Calculated properties

formula; space group; case; theory; result
CsClF6; R-3; neutral H interstitial, 24-atom cell; HSE06; "calculated widest DOS gap near the Fermi level E_F 2.933 eV; calculated E_LUMO − E_HOMO 2.933 eV; net spin magnetization integrated over the cell 1 Bohr magnetons; highest spin moment of any atom 0.499 Bohr magnetons"
(1 1 0) RuFeP4 surface; P2/m, no. 10; 7.3 Å film; N12; work function 4.69 eV